Simulation summary

crystal, symmetry, system, functional, remark, result, observed
NiAs-type AlP, P63/mmc, -, r2SCAN meta-GGA, -, degree of elongation of the equilibrium particle shape 1.01; Wulff shape flatness 1; surface area fraction of the dominant form on the equilibrium crystal shape 44 %; Wulff-averaged surface energy 0.776 J/m²; formation energy at a particle size of 5 nm -0.338 eV atom⁻¹; Wulff crystal sphericity 0.95, -
rock-salt NbC, Fm-3m, -, r2SCAN meta-GGA, -, "αV/3 at 300 K (r2SCAN, full QHA) 7.0 ppm/°C; fraction of the positive contribution to thermal expansion canceled by modes with negative Grüneisen parameters at 300 K (r2SCAN) 0.00 %", linear thermal expansion coefficient = 6.65 10⁻⁶/K (face-centred cubic)
NiGeTeO6, P4_2nm, species: H2O, r²SCAN+U+rVV10, -, energy release (−ΔE) on reactive uptake of H2O 0.71 eV per molecule; relative mass taken up as H2O in the first step 0.00 %, -
(10-11)-oriented AlMn3Nb2 surface, P6_3/mmc, -, r2SCAN meta-GGA, -, E_surf 2.37 J/m², -
Ta5W3, P4/mmm, (111) surface, r²SCAN+rVV10, -, E_surf 3.40 J/m², -
α-ZnP2, P43212, -, "the study of doping limits (r²SCAN, against HSE06's band edges)", -, n-type dopability limit below the conduction-band minimum (CBM) -0.36 eV; p-type dopability limit above the valence band edge -0.32 eV; doping limit (lesser of n-type and p-type) -0.36 eV, -
(001)-oriented Al2Ir2Nd surface, P4/nmm, -, "PET-MAD, on structures that it relaxed and DFT didn't", "on the first side of (001), next to Ir", "dissociative adsorption energy of H2 with fragments on neighboring sites, relaxed and evaluated with a machine-learned potential -1.30 eV", -
Ti2NbSn, Fm-3m, -, DFT (PBEsol), -, magnetization M 0.00 Bohr magnetons per atom, -